crystal  system  method  remark  minimum Rh–Rh bond length [Å]  largest bond length d(Rh–Rh) [Å]  Rh–O bond length to the adsorbate [Å]
pristine rhodium (111) substrate  surface Rh atom (bonded to 9 Rh, and to O of the adsorbate; 0.1 Å above the adsorbate-free surface's top heavy atom) beside reacted AlMe2(OiPr) (split into C4H10AlO (on Rh) and CH3 (on Rh)), adsorption density 1.01 nm⁻²  r²SCAN+rVV10  other products may be lower  2.67  2.75  2.15